DFT results

## sulvanite-type Cu₃TaTe₄
r2SCAN+rVV10 results
average volume of copper atoms by Bader partitioning: 15.9 Å3
average volume of tantalum atoms by Bader partitioning: 16.3 Å3
average volume of tellurium atoms by Bader partitioning: 35.4 Å3

## trigonal sodium silver platinum bromide (NaAgPtBr₆) (P-31c, #163)
r2SCAN+rVV10 results
average volume of sodium atoms by Bader partitioning: 9.0 Å3
average volume of silver atoms by Bader partitioning: 19.9 Å3
average volume of platinum atoms by Bader partitioning: 16.4 Å3
average volume of bromine atoms by Bader partitioning: 32.5 Å3

## tetragonal yttrium copper gold germanide (Y₂CuAu₃Ge₄) (P-4m2, #115)
DFT (r2SCAN) results
average volume of yttrium atoms by Bader partitioning: 16.3 Å3
average volume of copper atoms by Bader partitioning: 14.1 Å3
average volume of gold atoms by Bader partitioning: 24.3 Å3
average volume of germanium atoms by Bader partitioning: 18.2 Å3

## tetragonal Ti₂Ru intermetallic (I4/mmm, #139)
DFT (r2SCAN) results
average volume of titanium atoms by Bader partitioning: 11.9 Å3
average volume of ruthenium atoms by Bader partitioning: 21.4 Å3

## LuPt2B (P6222)
DFT (r2SCAN) results
average volume of lutetium atoms by Bader partitioning: 13.5 Å3
average volume of platinum atoms by Bader partitioning: 21.4 Å3
average volume of boron atoms by Bader partitioning: 6.7 Å3

## monoclinic Lu(IO₃)F₂ (C2, #5)
DFT (r2SCAN) results
average volume of lutetium atoms by Bader partitioning: 11.5 Å3
average volume of iodine atoms by Bader partitioning: 14.4 Å3
average volume of oxygen atoms by Bader partitioning: 13.4 Å3
average volume of fluorine atoms by Bader partitioning: 12.8 Å3

## monoclinic Y₄NBr₃Cl₂ (C2/m, #12)
r2SCAN+rVV10 results
average volume of yttrium atoms by Bader partitioning: 16.2 Å3
average volume of nitrogen atoms by Bader partitioning: 16.8 Å3
average volume of bromine atoms by Bader partitioning: 32.8 Å3
average volume of chlorine atoms by Bader partitioning: 30.0 Å3

## rhombohedral SrPdCu₂Ga₄ intermetallic (R-3m, #166)
DFT (r2SCAN) results
average volume of strontium atoms by Bader partitioning: 20.6 Å3
average volume of palladium atoms by Bader partitioning: 17.2 Å3
average volume of copper atoms by Bader partitioning: 15.4 Å3
average volume of gallium atoms by Bader partitioning: 18.8 Å3

## Co2CuGe (I4/mmm)
DFT (r2SCAN) results
average volume of cobalt atoms by Bader partitioning: 10.9 Å3
average volume of copper atoms by Bader partitioning: 10.5 Å3
average volume of germanium atoms by Bader partitioning: 13.1 Å3

## triclinic KHSeO₃ (P-1, #2)
DFT (r2SCAN) results
average volume of potassium atoms by Bader partitioning: 19.3 Å3
average volume of hydrogen atoms by Bader partitioning: 1.6 Å3
average volume of selenium atoms by Bader partitioning: 15.6 Å3
average volume of oxygen atoms by Bader partitioning: 16.3 Å3

## cubic rubidium lithium silver fluoride (RbLi₄Ag₃F₁₂) (Im-3, #204)
DFT (r2SCAN) results
average volume of rubidium atoms by Bader partitioning: 19.8 Å3
average volume of lithium atoms by Bader partitioning: 3.0 Å3
average volume of silver atoms by Bader partitioning: 14.4 Å3
average volume of fluorine atoms by Bader partitioning: 12.9 Å3

## orthorhombic Ca₃Zn₈Sn₃ intermetallic (Immm, #71)
DFT (r2SCAN) results
average volume of calcium atoms by Bader partitioning: 14.4 Å3
average volume of zinc atoms by Bader partitioning: 19.7 Å3
average volume of tin atoms by Bader partitioning: 29.1 Å3

## AgZnPS4 (I-4)
DFT (r2SCAN) results
average volume of silver atoms by Bader partitioning: 21.3 Å3
average volume of zinc atoms by Bader partitioning: 13.4 Å3
average volume of phosphorus atoms by Bader partitioning: 10.5 Å3
average volume of sulfur atoms by Bader partitioning: 27.6 Å3

## Y2MnCoGe2C (Cm)
DFT (r2SCAN) results
average volume of yttrium atoms by Bader partitioning: 15.0 Å3
average volume of manganese atoms by Bader partitioning: 12.8 Å3
average volume of cobalt atoms by Bader partitioning: 13.8 Å3
average volume of germanium atoms by Bader partitioning: 22.5 Å3
average volume of carbon atoms by Bader partitioning: 14.2 Å3

## Ba3(BO3)2 (Pnnm)
DFT (r2SCAN) results
average volume of barium atoms by Bader partitioning: 26.2 Å3
average volume of boron atoms by Bader partitioning: 1.7 Å3
average volume of oxygen atoms by Bader partitioning: 17.6 Å3

## tetragonal V₂ZnAl intermetallic (P4/mmm, #123)
DFT (r2SCAN) results
average volume of vanadium atoms by Bader partitioning: 12.9 Å3
average volume of zinc atoms by Bader partitioning: 17.5 Å3
average volume of aluminum atoms by Bader partitioning: 13.5 Å3

## orthorhombic HfWGa intermetallic (Pmmn, #59)
DFT (r2SCAN) results
average volume of hafnium atoms by Bader partitioning: 15.8 Å3
average volume of tungsten atoms by Bader partitioning: 17.9 Å3
average volume of gallium atoms by Bader partitioning: 18.6 Å3

## tetragonal Lu₃Ru₂Pd intermetallic (P4/mmm, #123)
DFT (r2SCAN) results
average volume of lutetium atoms by Bader partitioning: 14.0 Å3
average volume of ruthenium atoms by Bader partitioning: 23.4 Å3
average volume of palladium atoms by Bader partitioning: 23.4 Å3

## BaCrF4 (C2/m)
r2SCAN+U results
average volume of barium atoms by Bader partitioning: 24.4 Å3
average volume of chromium atoms by Bader partitioning: 14.4 Å3
average volume of fluorine atoms by Bader partitioning: 16.3 Å3

## orthorhombic Y₃PtZn₃ intermetallic (Imm2, #44)
DFT (r2SCAN) results
average volume of yttrium atoms by Bader partitioning: 17.7 Å3
average volume of platinum atoms by Bader partitioning: 28.0 Å3
average volume of zinc atoms by Bader partitioning: 24.5 Å3

## tetragonal Ca₃PdAg₂ intermetallic (P4/mmm, #123)
DFT (r2SCAN) results
average volume of calcium atoms by Bader partitioning: 14.6 Å3
average volume of palladium atoms by Bader partitioning: 32.0 Å3
average volume of silver atoms by Bader partitioning: 33.6 Å3

## Au6Sn12Ge (R-3)
DFT (r2SCAN) results
average volume of gold atoms by Bader partitioning: 27.4 Å3
average volume of tin atoms by Bader partitioning: 26.0 Å3
average volume of germanium atoms by Bader partitioning: 24.8 Å3

## rhombohedral titanium selenide (Ti₂Se₃) (R-3, #148)
DFT (r2SCAN) results
average volume of titanium atoms by Bader partitioning: 10.2 Å3
average volume of selenium atoms by Bader partitioning: 27.4 Å3

## monoclinic BaPdAuBi₂ intermetallic (P2₁/m, #11)
r2SCAN+rVV10 results
average volume of barium atoms by Bader partitioning: 27.4 Å3
average volume of palladium atoms by Bader partitioning: 23.9 Å3
average volume of gold atoms by Bader partitioning: 26.2 Å3
average volume of bismuth atoms by Bader partitioning: 28.8 Å3